Simulation summary

We ran PBEsol on Ca3S4Sr [P4/mmm] (-1.5% uniaxial strain along [110]) and found that its total energy per atom referenced to zero strain is 2.240 meV atom⁻¹ and its uniaxial stress (tension positive) is -2.096 GPa.
We ran PBEsol on In4GaPAs4 [R3m] (+4.5% biaxial strain in the (0001) plane) and found that its total energy per atom referenced to zero strain is 37.54 meV atom⁻¹ and its half-trace of the in-plane stress tensor (compression negative) is 4.718 GPa.
We ran PET-OMat-S (machine-learned potential) on Al2In2PSb3 [R3m] (-2% biaxial strain in the (0001) plane) and found that its total energy per atom referenced to zero strain is 6.986 meV atom⁻¹ and its half-trace of the in-plane stress tensor (compression negative) is -1.862 GPa.
When GeN8Si5 [F-43m] (+1.6% uniaxial strain along [111], other dimensions held) is calculated with PET-OMat-S (machine-learned potential), the total energy per atom referenced to zero strain is 4.476 meV atom⁻¹ and the uniaxial stress (tension positive) is 10.30 GPa.